Simulation summary

Tm$_2$CoIn$_8$ (No. 123); r2SCAN; ρ: 8.84 g/cc; energy relative to the most stable decomposition products: -2 meV/atom; density of states at the Fermi level: 0.37 per eV per atom